Calculated properties

crystal, theory, remark, E_diss at 0 K [eV]
bond cleavage in isolated SrI⁻ to give Sr + I⁻, ωB97M-V//ωB97X-D3(BJ), not checked against measurements, 1.09
Cl⁺ elimination from Ge(GeH₃)Cl₃⁺ in vacuum to yield Ge(GeH₃)Cl₂, ωB97M-V//ωB97X-D3(BJ), not checked against measurements, 7.02
the gas-phase dissociation RuClBr2⁺ → RuBr2 + Cl⁺, ωB97M-V//ωB97X-D3(BJ), not checked against measurements; a ground state's spin is unsure, 5.95
Cl⁺ elimination from HfOCl₂⁺ in vacuum to yield HfOCl, ωB97M-V//ωB97X-D3(BJ), not checked against measurements, 7.74
the gas-phase dissociation RuOCl⁻ → RuO + Cl⁻, ωB97M-V//ωB97X-D3(BJ), not checked against measurements, 2.59
F⁺ elimination from BHF⁺ in vacuum to yield BH, ωB97M-V//ωB97X-D3(BJ), not checked against measurements, 15.89
the gas-phase dissociation Mo(CF3)Cl5⁺ (rearranged) → Mo(CF3)Cl4 + Cl⁺, ωB97M-V//ωB97X-D3(BJ), not checked against measurements, 7.31
ZrClBr₂⁻ formation by gas-phase elimination of atomic Br from ZrClBr₃⁻, ωB97M-V//ωB97X-D3(BJ), not checked against measurements; a ground state's spin is unsure, 4.45
gas-phase dissociation W(iPr)Cl5⁻ → W(iPr)Cl4⁻ + Cl, ωB97M-V//ωB97X-D3(BJ), not checked against measurements; far from the other functionals, 2.60
the gas-phase dissociation TeEtF⁺ → TeF⁺ + C2H5, ωB97M-V//ωB97X-D3(BJ), not checked against measurements, 3.07
Cl loss from SbCl₂(NCO)⁺ to give SbCl(NCO)⁺ in the gas phase, ωB97M-V//ωB97X-D3(BJ), not checked against measurements, 1.29
the gas-phase dissociation PbS2⁻ → PbS + S⁻, ωB97M-V//ωB97X-D3(BJ), not checked against measurements, 2.06